Compound & Case & Method & Hirshfeld N$_α$ − N$_β$ for the amido ligand \\
\hline
gaseous HfCl3(NH2)⁻ & doublet, anion of: amidotrichlorohafnium & ωB97X-D3(BJ) & 0.03 \\